DFT results

Calculations on LiYSe2 (P-3m1, No. 164) with DFT-PBEsol yield a volume of 22.3 Å³ per atom.
Calculations on Bi2SeO6 (Ccce, No. 68) with DFT-PBEsol yield a volume of 13.8 Å³ per atom.